Simulation summary

Within HSE06 band edges on the r2SCAN+rVV10 line-up, (111)-oriented polar orthorhombic HfO2 (space group Pca2_1) between short-circuited (0001)-oriented ruthenium electrodes (6-cation-plane film, Ru (hcp) strained to match, abrupt contacts, single-domain state, P vs. cubic fluorite) (remark: this method missed its lab check) is found to have an electron Schottky barrier height with polarization pointing away from the interface of 2.54 eV, an EC − EF at the interface that the polarisation points towards of 2.75 eV, a p-type SBH (polarization away from the interface) of 3.58 eV and a depth of the valence-band maximum below the electrode Fermi level (P toward the interface) of 3.37 eV.
Within TASK on r2SCAN+rVV10 geometries, a short-circuited TiB2(0001)/Al0.75Sc0.25N(0001)/TiB2(0001) capacitor with a wurtzite film and Ti-terminated electrodes (8 cation layers, cation-ordered alloy with the minority species in zigzag chains, AlB2-structured TiB2 strained into lattice match with the film, sharp-interface monodomain model) (remark: the same calculation in HSE06 missed its lab check; the electrode is strained by up to 6.8%) is found to have an electron Schottky barrier height with polarization pointing away from the interface of 1.42 eV, an EC − EF at the interface that the polarisation points towards of 1.97 eV, a p-type SBH (polarization away from the interface) of 3.43 eV and a depth of the valence-band maximum below the electrode Fermi level (P toward the interface) of 2.88 eV.
Within RPBE on r2SCAN+rVV10 geometries, ferroelectric orthorhombic (Pca2_1) HfO2(111) sandwiched between short-circuited Ir(111) electrodes (tFE = 6 cation layers, Ir (fcc) strained to the FE, abrupt interfaces, single domain, P referenced to Fm-3m fluorite) (remark: the same calculation in HSE06 missed its lab check) is found to have an electron Schottky barrier height with polarization pointing away from the interface of 2.27 eV, an EC − EF at the interface that the polarisation points towards of 2.40 eV, a p-type SBH (polarization away from the interface) of 2.26 eV and a depth of the valence-band maximum below the electrode Fermi level (P toward the interface) of 2.13 eV.
a short-circuited capacitor of tetragonal P4mm BaTiO3(001) with Co-terminated CoAl(001) electrodes (17 cation layers, BaO-terminated, CsCl-type CoAl strained to match the film, abrupt interfaces, single domain) was studied in LDA on r2SCAN+rVV10 geometries (remark: the same calculation in HSE06 missed its lab check; sensitive to spin; carriers spilled into the film in r2SCAN+rVV10, so barriers and fields reflect a pinned band edge, not the interface), where its electron Schottky barrier height with polarization pointing away from the interface equals 0.37 eV, its EC − EF at the interface that the polarisation points towards equals -0.21 eV, its p-type SBH (polarization away from the interface) equals 1.39 eV and its depth of the valence-band maximum below the electrode Fermi level (P toward the interface) equals 1.97 eV.
ferroelectric orthorhombic (Pca2_1) Hf0.5Zr0.5O2(111) sandwiched between short-circuited V(111) electrodes (single-domain cation-ordered film of 6 cation layers, sharp interfaces, bcc V electrodes strained to the film lattice, P relative to cubic fluorite) was studied in LDA on r2SCAN+rVV10 geometries (remark: the same calculation in HSE06 missed its lab check; an electrode reconstructed), where its electron Schottky barrier height with polarization pointing away from the interface equals 0.77 eV, its EC − EF at the interface that the polarisation points towards equals 0.93 eV, its p-type SBH (polarization away from the interface) equals 3.18 eV and its depth of the valence-band maximum below the electrode Fermi level (P toward the interface) equals 3.02 eV.
the Pt(111)/w-AlN(0001)/Pt(111) capacitor in short circuit (tFE = 16 cation layers, Pt (FCC) strained to match the FE, single domain, abrupt metal/FE interfaces) was studied in HSE06 band edges on the r2SCAN+rVV10 line-up (remark: this method missed its lab check; an electrode reconstructed), where its electron Schottky barrier height with polarization pointing away from the interface equals 3.58 eV, its EC − EF at the interface that the polarisation points towards equals 3.58 eV, its p-type SBH (polarization away from the interface) equals 2.09 eV and its depth of the valence-band maximum below the electrode Fermi level (P toward the interface) equals 2.09 eV.
Within PBEsol on r2SCAN+rVV10 geometries, a shorted capacitor of polar (Pca21) HfO2 (001) between N-ended WN(0001) electrodes (8 cation planes thick, NiAs-type WN strained to fit the film, abrupt single-domain model, polarization counted from cubic fluorite) (remark: the same calculation in HSE06 missed its lab check; the electrode is strained by up to 6.7%; an electrode reconstructed) is found to have an electron Schottky barrier height with polarization pointing away from the interface of 1.69 eV, an EC − EF at the interface that the polarisation points towards of 4.08 eV, a p-type SBH (polarization away from the interface) of 2.81 eV and a depth of the valence-band maximum below the electrode Fermi level (P toward the interface) of 0.42 eV.
Within HSE06 band edges on the r2SCAN+rVV10 line-up, tetragonal (P4mm) PbTiO3(001) sandwiched between SrO-terminated SrRuO3(001) electrodes under short-circuit conditions (9 cation planes thick, ending in TiO2, cubic perovskite SrRuO3 strained to fit the film, abrupt single-domain model, polarity named as it started) (remark: this method missed its lab check; the film is so thin that its interfaces distort its middle; the film lost most of its polarization as it relaxed; sensitive to spin) is found to have an electron Schottky barrier height with polarization pointing away from the interface of 1.24 eV, an EC − EF at the interface that the polarisation points towards of 1.21 eV, a p-type SBH (polarization away from the interface) of 1.48 eV and a depth of the valence-band maximum below the electrode Fermi level (P toward the interface) of 1.51 eV.
the Cu(001)/w-AlN(0001)/Cu(001) capacitor in short circuit (tFE = 8 cation layers, Cu (FCC) strained to match the FE, single domain, abrupt metal/FE interfaces) was studied in HSE06 band edges on the r2SCAN+rVV10 line-up (remark: this method missed its lab check; the electrode is strained by up to 6.4%), where its electron Schottky barrier height with polarization pointing away from the interface equals 3.59 eV, its EC − EF at the interface that the polarisation points towards equals 2.73 eV, its p-type SBH (polarization away from the interface) equals 2.05 eV and its depth of the valence-band maximum below the electrode Fermi level (P toward the interface) equals 2.92 eV.
(111)-oriented polar orthorhombic Hf0.5Zr0.5O2 (space group Pca2_1) between short-circuited (0001)-oriented ruthenium electrodes (tFE = 6 cation layers, ordered cations, hcp-Ru strained to the FE lattice, abrupt monodomain model, P vs. cubic fluorite, 1/2 extra H per outermost cation at the FE/top electrode interface, Pup state) was studied in RPBE on r2SCAN+rVV10 geometries (remark: the same calculation in HSE06 missed its lab check), where its electron Schottky barrier height with polarization pointing away from the interface equals 1.64 eV, its EC − EF at the interface that the polarisation points towards equals 1.73 eV, its p-type SBH (polarization away from the interface) equals 2.51 eV and its depth of the valence-band maximum below the electrode Fermi level (P toward the interface) equals 2.42 eV.
Within r2SCAN+rVV10, a wurtzite Ga0.67Sc0.33N(0001) film sandwiched between Ti-terminated TiN(111) electrodes under short-circuit conditions (8 cation layers thick, ordered alloy with zigzag minority-cation chains, rock-salt TiN strained to match the film, single domain) (remark: the same calculation in HSE06 missed its lab check; an interface reacted) is found to have an electron Schottky barrier height with polarization pointing away from the interface of 1.35 eV, an EC − EF at the interface that the polarisation points towards of 0.62 eV, a p-type SBH (polarization away from the interface) of 2.09 eV and a depth of the valence-band maximum below the electrode Fermi level (P toward the interface) of 2.82 eV.
the short-circuited Pt/PbZr0.5Ti0.5O3/Pt heterostructure (tetragonal P4mm film, all layers (001)-oriented) (17 cation planes thick, ending in (Zr,Ti)O2, ordered alloy, fcc Pt strained to fit the film, abrupt single-domain model) was studied in PBEsol on r2SCAN+rVV10 geometries (remark: the same calculation in HSE06 missed its lab check), where its electron Schottky barrier height with polarization pointing away from the interface equals 1.22 eV, its EC − EF at the interface that the polarisation points towards equals 0.82 eV, its p-type SBH (polarization away from the interface) equals 1.18 eV and its depth of the valence-band maximum below the electrode Fermi level (P toward the interface) equals 1.58 eV.
a shorted capacitor of polar (Pca21) HfO2 (001) between W(110) electrodes (6 cation planes thick, bcc W strained to fit the film, abrupt single-domain model, polarization counted from cubic fluorite) was studied in RPBE on r2SCAN+rVV10 geometries (remark: the same calculation in HSE06 missed its lab check; the film is so thin that its interfaces distort its middle), where its electron Schottky barrier height with polarization pointing away from the interface equals 1.75 eV, its EC − EF at the interface that the polarisation points towards equals 2.00 eV, its p-type SBH (polarization away from the interface) equals 2.87 eV and its depth of the valence-band maximum below the electrode Fermi level (P toward the interface) equals 2.62 eV.
Within RPBE on r2SCAN+rVV10 geometries, a shorted capacitor of tetragonal (P4mm) PbTiO3 (001) between SrO-ended SrMoO3(001) electrodes (17 cation planes thick, ending in TiO2, cubic perovskite SrMoO3 strained to fit the film, abrupt single-domain model) (remark: the same calculation in HSE06 missed its lab check; sensitive to the k-mesh; carriers spilled into the film in r2SCAN+rVV10, so barriers and fields reflect a pinned band edge, not the interface) is found to have an electron Schottky barrier height with polarization pointing away from the interface of 0.47 eV, an EC − EF at the interface that the polarisation points towards of -0.54 eV, a p-type SBH (polarization away from the interface) of 1.22 eV and a depth of the valence-band maximum below the electrode Fermi level (P toward the interface) of 2.24 eV.
Within RPBE on r2SCAN+rVV10 geometries, the Rh(111)/w-Al0.67Sc0.33N(0001)/Rh(111) capacitor in short circuit (thickness 8 cation planes, cation-ordered alloy (zigzag chains of the less abundant cation), fcc-Rh strained in plane to the ferroelectric, atomically sharp interfaces, monodomain) (remark: the same calculation in HSE06 missed its lab check) is found to have an electron Schottky barrier height with polarization pointing away from the interface of 1.56 eV, an EC − EF at the interface that the polarisation points towards of 1.63 eV, a p-type SBH (polarization away from the interface) of 1.40 eV and a depth of the valence-band maximum below the electrode Fermi level (P toward the interface) of 1.32 eV.
an MFM capacitor of tetragonal (P4mm) KNbO3 (001) with its TiC(001) top and bottom electrodes shorted (16 cation planes thick, ending in NbO2 below and KO above, rock-salt TiC strained to fit the film, abrupt single-domain model, polarized away from the top interface) was studied in PBEsol on r2SCAN+rVV10 geometries (remark: the same calculation in HSE06 missed its lab check; the electrode is strained by up to 8.1%; sensitive to the k-mesh; carriers spilled into the film in r2SCAN+rVV10, so barriers and fields reflect a pinned band edge, not the interface), where its electron Schottky barrier height with polarization pointing away from the interface equals 0.07 eV, its EC − EF at the interface that the polarisation points towards equals -0.46 eV, its p-type SBH (polarization away from the interface) equals 1.46 eV and its depth of the valence-band maximum below the electrode Fermi level (P toward the interface) equals 2.00 eV.
Within PBEsol on r2SCAN+rVV10 geometries, (001)-oriented polar orthorhombic Hf0.5Zr0.5O2 (space group Pca2_1) between short-circuited (110)-oriented tungsten electrodes (8-cation-plane ordered alloy film, W (bcc) strained to match, abrupt contacts, down-polarized single-domain state, P vs. cubic fluorite, top contact with 1/2 added N per terminal cation) (remark: the same calculation in HSE06 missed its lab check) is found to have an electron Schottky barrier height with polarization pointing away from the interface of 1.54 eV, an EC − EF at the interface that the polarisation points towards of 1.63 eV, a p-type SBH (polarization away from the interface) of 2.52 eV and a depth of the valence-band maximum below the electrode Fermi level (P toward the interface) of 2.43 eV.
tetragonal (P4mm) BaTiO3(001) sandwiched between RuO2-terminated SrRuO3(001) electrodes under short-circuit conditions (thickness 13 cation planes, terminated by BaO, SrRuO3 in the cubic perovskite structure strained to match the ferroelectric, abrupt junctions, single-domain state) was studied in r2SCAN+rVV10 (remark: the same calculation in HSE06 missed its lab check; sensitive to spin), where its electron Schottky barrier height with polarization pointing away from the interface equals 0.98 eV, its EC − EF at the interface that the polarisation points towards equals 0.43 eV, its p-type SBH (polarization away from the interface) equals 1.22 eV and its depth of the valence-band maximum below the electrode Fermi level (P toward the interface) equals 1.77 eV.
the short-circuited Au/BaTiO3/Au heterostructure (tetragonal P4mm film, all layers (001)-oriented) (16 cation layers, TiO2-terminated bottom and BaO-terminated top, fcc Au strained to match the film, abrupt interfaces, single domain, polarization up after spontaneous reversal from down) was studied in HSE06 band edges on the r2SCAN+rVV10 line-up (remark: this method missed its lab check; sensitive to the k-mesh; a band edge is near the Fermi level in r2SCAN+rVV10, so carriers may spill into the film), where its electron Schottky barrier height with polarization pointing away from the interface equals 0.59 eV, its EC − EF at the interface that the polarisation points towards equals 0.78 eV, its p-type SBH (polarization away from the interface) equals 2.75 eV and its depth of the valence-band maximum below the electrode Fermi level (P toward the interface) equals 2.56 eV.
a polar Pca2_1 HfO2(001) slab between the V faces of two VN(111) electrodes shorted together (8 cation layers, rock-salt VN strained to match the film, abrupt interfaces, single domain, polarization referenced to cubic fluorite) was studied in r2SCAN+rVV10 (remark: the same calculation in HSE06 missed its lab check), where its electron Schottky barrier height with polarization pointing away from the interface equals 1.52 eV, its EC − EF at the interface that the polarisation points towards equals 1.85 eV, its p-type SBH (polarization away from the interface) equals 3.47 eV and its depth of the valence-band maximum below the electrode Fermi level (P toward the interface) equals 3.14 eV.
a polar Pca2_1 Hf0.5Zr0.5O2(001) slab between the Hf faces of two HfN(111) electrodes shorted together (single-domain ordered-alloy slab with 8 cation planes, rock-salt-structured HfN strained to match it, abrupt contacts, P = 0 for cubic fluorite) was studied in LDA on r2SCAN+rVV10 geometries (remark: the same calculation in HSE06 missed its lab check; the electrode is strained by up to 5.3%; the film became distorted at an interface), where its electron Schottky barrier height with polarization pointing away from the interface equals 0.69 eV, its EC − EF at the interface that the polarisation points towards equals 0.43 eV, its p-type SBH (polarization away from the interface) equals 3.28 eV and its depth of the valence-band maximum below the electrode Fermi level (P toward the interface) equals 3.54 eV.
a wurtzite AlN(0001) film sandwiched between N-terminated TiN(111) electrodes under short-circuit conditions (thickness 8 cation planes, B1-TiN strained in plane to the ferroelectric, atomically sharp interfaces, monodomain) was studied in HSE06 band edges on the r2SCAN+rVV10 line-up (remark: this method missed its lab check; an electrode reconstructed; sensitive to the k-mesh), where its electron Schottky barrier height with polarization pointing away from the interface equals 2.83 eV, its EC − EF at the interface that the polarisation points towards equals 3.23 eV, its p-type SBH (polarization away from the interface) equals 2.85 eV and its depth of the valence-band maximum below the electrode Fermi level (P toward the interface) equals 2.45 eV.
Within PBEsol on r2SCAN+rVV10 geometries, the short-circuited Pt/PbTiO3/Pt heterostructure (tetragonal P4mm film, all layers (001)-oriented) (tFE = 17 cation layers, PbO-terminated, film strain εxx = εyy = -2%, FCC Pt strained to the FE lattice, sharp interfaces, single domain) (remark: the same calculation in HSE06 missed its lab check) is found to have an electron Schottky barrier height with polarization pointing away from the interface of 1.32 eV, an EC − EF at the interface that the polarisation points towards of 0.73 eV, a p-type SBH (polarization away from the interface) of 0.41 eV and a depth of the valence-band maximum below the electrode Fermi level (P toward the interface) of 1.00 eV.
a short-circuited MoN(0001)/GaN(0001)/MoN(0001) capacitor with a wurtzite film and Mo-terminated electrodes (8 cation planes thick, NiAs-type MoN strained to fit the film, single domain) was studied in LDA on r2SCAN+rVV10 geometries (remark: the same calculation in HSE06 missed its lab check; an interface reacted; carriers spilled into the film in r2SCAN+rVV10, so barriers and fields reflect a pinned band edge, not the interface; in GaN, electron barriers came out too high and hole barriers too low), where its electron Schottky barrier height with polarization pointing away from the interface equals -0.29 eV, its EC − EF at the interface that the polarisation points towards equals 0.23 eV, its p-type SBH (polarization away from the interface) equals 2.23 eV and its depth of the valence-band maximum below the electrode Fermi level (P toward the interface) equals 1.72 eV.
Within r2SCAN+rVV10, a shorted capacitor of polar (Pca21) ZrO2 (001) between Ta-ended TaN(111) electrodes (8 cation planes thick, rock-salt TaN strained to fit the film, abrupt single-domain model, polarization counted from cubic fluorite) (remark: the same calculation in HSE06 missed its lab check; an electrode reconstructed) is found to have an electron Schottky barrier height with polarization pointing away from the interface of 0.89 eV, an EC − EF at the interface that the polarisation points towards of 1.47 eV, a p-type SBH (polarization away from the interface) of 3.53 eV and a depth of the valence-band maximum below the electrode Fermi level (P toward the interface) of 2.96 eV.
Within r2SCAN+rVV10, a wurtzite ZnO(0001) film sandwiched between Si-terminated NiSi2(111) electrodes under short-circuit conditions (CaF₂-structure NiSi2 strained onto a film of 8 cation planes, atomically abrupt contacts, single-domain state) (remark: the same calculation in HSE06 missed its lab check; carriers spilled into the film in r2SCAN+rVV10, so barriers and fields reflect a pinned band edge, not the interface) is found to have an electron Schottky barrier height with polarization pointing away from the interface of -0.74 eV, an EC − EF at the interface that the polarisation points towards of -0.02 eV, a p-type SBH (polarization away from the interface) of 1.93 eV and a depth of the valence-band maximum below the electrode Fermi level (P toward the interface) of 1.20 eV.
Within PBEsol with a finer k-mesh on r2SCAN+rVV10 geometries, the Al(111)/w-Al0.67Sc0.33N(0001)/Al(111) capacitor in short circuit (8 cation planes thick, ordered alloy with zigzag chains of the rarer cation, fcc Al strained to fit the film, abrupt single-domain model, with 1 N removed and 1 O added for each outermost cation at its top interface, polarized away from the top interface) (remark: the same calculation in HSE06 missed its lab check) is found to have an electron Schottky barrier height with polarization pointing away from the interface of 0.41 eV, an EC − EF at the interface that the polarisation points towards of 0.87 eV, a p-type SBH (polarization away from the interface) of 2.50 eV and a depth of the valence-band maximum below the electrode Fermi level (P toward the interface) of 2.04 eV.
a shorted capacitor of wurtzite Al0.75Sc0.25N (0001) between W(110) electrodes (8 cation planes thick, ordered alloy with zigzag chains of the rarer cation, bcc W strained to fit the film, abrupt single-domain model) was studied in r2SCAN+rVV10 (remark: the same calculation in HSE06 missed its lab check; the electrode is strained by up to 6.7%), where its electron Schottky barrier height with polarization pointing away from the interface equals 1.40 eV, its EC − EF at the interface that the polarisation points towards equals 2.30 eV, its p-type SBH (polarization away from the interface) equals 2.82 eV and its depth of the valence-band maximum below the electrode Fermi level (P toward the interface) equals 1.92 eV.
Within PBEsol with a finer k-mesh on r2SCAN+rVV10 geometries, the short-circuited Pt/BaTiO3/Pt heterostructure (tetragonal P4mm film, all layers (001)-oriented) (17 cation planes thick, ending in BaO, fcc Pt strained to fit the film, abrupt single-domain model) (remark: the same calculation in HSE06 missed its lab check) is found to have an electron Schottky barrier height with polarization pointing away from the interface of 0.47 eV, an EC − EF at the interface that the polarisation points towards of 0.91 eV, a p-type SBH (polarization away from the interface) of 1.37 eV and a depth of the valence-band maximum below the electrode Fermi level (P toward the interface) of 0.92 eV.
the Mo(110)/w-Al0.67Sc0.33N(0001)/Mo(110) capacitor in short circuit (8-cation-layer monodomain film, minority cations ordered in zigzag chains, sharp interfaces, bcc Mo electrodes strained to the film lattice) was studied in LDA on r2SCAN+rVV10 geometries (remark: the same calculation in HSE06 missed its lab check), where its electron Schottky barrier height with polarization pointing away from the interface equals 0.79 eV, its EC − EF at the interface that the polarisation points towards equals 1.11 eV, its p-type SBH (polarization away from the interface) equals 2.02 eV and its depth of the valence-band maximum below the electrode Fermi level (P toward the interface) equals 1.70 eV.
Within PBEsol with a finer k-mesh on r2SCAN+rVV10 geometries, a shorted capacitor of tetragonal (P4mm) PbZr0.5Ti0.5O3 (001) between RuO2-ended SrRuO3(001) electrodes (17 cation planes thick, ending in PbO, ordered alloy, cubic perovskite SrRuO3 strained to fit the film, abrupt single-domain model) (remark: the same calculation in HSE06 missed its lab check; sensitive to spin) is found to have an electron Schottky barrier height with polarization pointing away from the interface of 1.54 eV, an EC − EF at the interface that the polarisation points towards of 0.48 eV, a p-type SBH (polarization away from the interface) of 0.87 eV and a depth of the valence-band maximum below the electrode Fermi level (P toward the interface) of 1.93 eV.
Within HSE06 band edges on the r2SCAN+rVV10 line-up, a shorted capacitor of monoclinic (P21/c) Hf0.5Zr0.5O2 (001) between Ti-ended TiN(111) electrodes (8 cation planes thick, ordered alloy, clamped to the polar phase's lattice, twofold axis a along the polar phase's long axis, rock-salt TiN strained to fit the film, abrupt single-domain model) (remark: this method missed its lab check) is found to have an average electron Schottky barrier of the top and bottom interfaces of 0.91 eV and a hole injection barrier averaged over the top and bottom electrodes of 4.57 eV.